Computed values

At the r2SCAN level, a single interstitial K atom in a-SnO2 (in the +1 charge state, mean over the most stable site of each cell) (remark: a learned potential made the glass) shows a Bader effective charge of K, positive for electron loss of 0.82 e and a M_tot of 0.0 Bohr magnetons.

At the r2SCAN level, vacancy-mediated migration of K in TaN (P-62m, hexagonal) (substitutional on the Ta site, paired with V_Ta) shows a net atomic charge of K from Bader analysis, lowest-energy state of 0.69 e, a K magnetic moment in the lowest-energy configuration of 0 Bohr magnetons, a defect-induced volume change upon relaxation, lowest-energy state of 1.1 Å^3, a d_min(K-N) in the lowest-energy configuration of 2.58 Å and a d_min(K-Ta) in the lowest-energy configuration of 3.08 Å.